DFT results

formula, space group, case, functional, remark, result
monoclinic ZrO2, P21/c, "B on Zr's site, charge -1, B relaxed off the site, like an interstitial beside a vacancy", DFT-HSE06, -, B self-force constant along the softest principal axis 17.0 eV/Å²; on-site IFC of B (intermediate axis) 41.6 eV/Å²; on-site force constant of B along the stiffest direction 55.1 eV/Å²
cubic InAs, No. 216, "B incorporated on the As sublattice, defect charge of -2", DFT-HSE06, -, B self-force constant (same in all directions) 11.6 eV/Å²
β-Si3N4, No. 176, "B at an interstitial site, defect charge of +1", DFT-HSE06, its small supercell probably lowers the symmetry, B self-force constant along the softest principal axis 9.2 eV/Å²; on-site IFC of B (intermediate axis) 23.8 eV/Å²; on-site force constant of B along the stiffest direction 42.0 eV/Å²
periclase (MgO), -, "B incorporated on the Mg sublattice, relaxed off-site B configuration, -1 charge state", DFT-PBEsol, -, B self-force constant along the softest principal axis 7.1 eV/Å²; on-site IFC of B (intermediate axis) 7.1 eV/Å²; on-site force constant of B along the stiffest direction 21.6 eV/Å²
wurtzite AlN, No. 186, "B incorporated on the N sublattice, defect charge of -2", DFT-HSE06, -, B self-force constant along the softest principal axis 20.5 eV/Å²; on-site IFC of B (intermediate axis) 27.8 eV/Å²; on-site force constant of B along the stiffest direction 27.8 eV/Å²
B3 AlSb, -, "B incorporated on the Sb sublattice, defect charge of -2", DFT-PBEsol, -, B self-force constant (same in all directions) 12.2 eV/Å²
cubic C, No. 227, "B at a substitutional site, defect charge of -1", DFT-PBEsol, -, B self-force constant (same in all directions) 41.0 eV/Å²
diamond-cubic Ge, No. 227, "B at a substitutional site, defect charge of -1", DFT-r2SCAN, -, B self-force constant (same in all directions) 11.1 eV/Å²
rhombohedral GaInZnO4, No. 160, "B incorporated on the Ga sublattice, ordered structure, neutral charge state", DFT-PBEsol, its small supercell probably lowers the symmetry, B self-force constant along the softest principal axis 19.2 eV/Å²; on-site IFC of B (intermediate axis) 19.2 eV/Å²; on-site force constant of B along the stiffest direction 23.3 eV/Å²